{"compound": "SrMg6Ga4", "space_group": "P-6m2", "method": "r2SCAN meta-GGA", "bulk elastic modulus [GPa]": 47}
{"compound": "Ti8C4N", "space_group": "R-3m", "method": "r2SCAN meta-GGA", "optical absorption per unit volume of a small spherical particle in water between 400 and 700 nm [μm²/μm³]": 15, "optical absorption per unit volume of a small spherical particle in water between 700 and 1350 nm [μm²/μm³]": 6.0}
{"compound": "FrPu2Cl7", "space_group": "Cmmm", "method": "r2SCAN+rVV10", "volume [A^3/atom]": 32.9}
{"compound": "C10H16Ag2Br4N4", "space_group": "P2_1/c", "method": "HSE06 hybrid DFT", "computed direct gap Eg^dir [eV]": 4.16, "computed Eg^SOC [eV]": 4.13}
{"compound": "LiBa2PaS5", "space_group": "Cmc2_1", "method": "r2SCAN+rVV10", "shortest Li–S bond length [Å]": 2.33, "shortest Pa–S bond length [Å]": 2.53, "shortest Ba–S bond length [Å]": 3.01}
{"compound": "CdSnSCl2", "space_group": "Cmcm", "method": "r2SCAN+rVV10", "electron effective mass m* [m0]": 0.75}
{"compound": "CsAgMnBr4", "space_group": "P21/m", "method": "r2SCAN+U+rVV10", "volume [A^3/atom]": 32.2}
{"compound": "beryllium selenide", "space_group": "P6_3/mmc", "method": "r2SCAN meta-GGA", "4p-projected electron count per Se site in the occupied bands": 4.3, "selenium 4p band centre (filled states only, valence band top at zero) [eV]": -3.48}
{"compound": "NaLiThS3", "space_group": "P2_1/m", "method": "r2SCAN meta-GGA", "average partial charge on sodium by Bader partitioning [e]": 0.86, "average partial charge on lithium by Bader partitioning [e]": 0.91, "average partial charge on thorium by Bader partitioning [e]": 2.36, "average partial charge on sulfur by Bader partitioning [e]": -1.38}
{"compound": "CdC7H2O6·3H2O", "space_group": "P1", "method": "r2SCAN meta-GGA", "hole effective mass at 18° from the normal to the ab plane [m0]": 2.2, "hole mass along an axis tilted 16° from [1−10] [m0]": 4.2, "hole mass along an axis tilted 12° from [110] [m0]": 22}
{"compound": "VFeRu", "space_group": "P-3m1", "method": "r2SCAN meta-GGA", "Bader volume averaged over V sites [Å3]": 9.5, "Bader volume averaged over Fe sites [Å3]": 11.7, "Bader volume averaged over Ru sites [Å3]": 17.6}
{"compound": "KC6O3NH2Cl2", "space_group": "P-1", "method": "HSE06 hybrid DFT", "computed direct gap Eg^dir [eV]": 2.19, "computed Eg^SOC [eV]": 2.19}
{"compound": "Y2Pt3ZnSi4", "space_group": "P-4m2", "method": "r2SCAN meta-GGA", "shortest Pt–Si bond length [Å]": 2.38, "shortest Zn–Si bond length [Å]": 2.50, "shortest Y–Si bond length [Å]": 3.11}
{"compound": "MnFe2Sb2(PO4)6", "space_group": "R-3", "method": "r2SCAN+U", "hole effective mass in the ab plane [m0]": 8.8, "c-axis hole effective mass [m0]": 4.3}
{"compound": "KSb2(PO4)(SO4)2", "space_group": "P-1", "method": "r2SCAN meta-GGA", "E_hull [meV/atom]": 0.0, "cohesive energy per atom [eV per atom]": 4.50, "theoretical density [g/cm^3]": 3.68, "formation energy E_f calculated with spin–orbit coupling (SOC) [eV per atom]": -1.751}
{"compound": "Cu6SnWS8", "space_group": "P-4m2", "method": "r2SCAN meta-GGA", "computed band-gap energy [eV]": 0.00}
{"compound": "Ti5AlSn3", "space_group": "P6_3/mcm", "method": "r2SCAN meta-GGA", "shortest Ti–Al bond length [Å]": 2.63, "smallest titanium–titanium separation d_min [Å]": 2.79, "shortest Ti–Sn bond length [Å]": 2.81}
{"compound": "EuMgNi2Ge2", "space_group": "P-3m1", "method": "HSE06 hybrid DFT", "computed band-gap energy [eV]": 0.00}
{"compound": "magnesium tetrafluoroborate", "space_group": "C2/c", "method": "r2SCAN+rVV10", "electron effective mass for density of states calculations [m0]": 0.66, "electron effective density of states (Nc) at 300 K [per cm³]": 1.3e+19, "splitting between the lowest and second-lowest conduction bands [eV]": 2.55, "valence-band hole effective mass [m0]": 33, "m*_DOS,h [m0]": 36, "hole effective density of states (Nv) at 300 K [per cm³]": 5.4e+21}
{"compound": "Zr2AgC", "space_group": "R-3m", "method": "r2SCAN meta-GGA", "CIE 1976 lightness": 67, "CIE a*": 13, "CIE 1976 b* coordinate": -1, "C*": 13}
{"compound": "LiNdGe", "space_group": "P-62m", "method": "r2SCAN meta-GGA", "principal EFG component Vzz at the Li site [×10²¹ V/m²]": 0.05, "quadrupole asymmetry parameter for lithium": 0.50, "Li NQCC (absolute value) [MHz]": 0.049, "highest Li NQR frequency [MHz]": 0.026}
{"compound": "V3CrIr4", "space_group": "Cmmm", "method": "r2SCAN meta-GGA", "net magnetic moment μ [μ_B/atom]": 0.03}
{"compound": "TbAuAl", "space_group": "Pnma", "method": "r2SCAN meta-GGA", "average partial charge on terbium by Bader partitioning [e]": 1.59, "average partial charge on gold by Bader partitioning [e]": -2.79, "average partial charge on aluminum by Bader partitioning [e]": 1.19}
{"compound": "CsTlHfF6", "space_group": "P312", "method": "r2SCAN shifted to the HSE06 gap", "long-wavelength index of refraction": 1.51, "ion-clamped dielectric constant": 2.27, "index of refraction n for 589 nm light": 1.52, "birefringence in the long-wavelength limit": 0.022, "Δn(589 nm)": 0.022, "Abbe number Vd": 48}